According to dielectric-dependent range-separated hybrid r2SCAN, Nb-for-W substitution in a freestanding 2H-phase WSe2 monolayer has a stable charge state at midgap Fermi level of -1 e, a stable charge state, max. of 0.00 e and a lowest stable charge state of -1 e.